Calculated properties

| crystal | system | functional | remark | initial-state Zn 1s binding-energy shift (relative to its element's mean in the defect-free film) [eV] | initial-state Zn 1s binding-energy shift (relative to the same atom without the defect) [eV] |
|---|---|---|---|---|---|
| underdense amorphous InGaZnO4 of density 5.24 g/cm³ | Zn atom (bonded to 5 O; to 4 O without the defect; 2.76 Å from the defect) at interstitial H (charge +1; as a hydroxyl; nearest metals Ga at 2.3 Å, Zn at 2.6 Å, Zn at 2.8 Å, Ga at 3.3 Å and In at 3.5 Å) | DFT (r2SCAN) | not checked against measurements; a learned potential made the glass; without the cell's charged background, about 0.2 eV higher per unit of positive charge; with the core hole its sign may differ | 0.01 | 0.10 |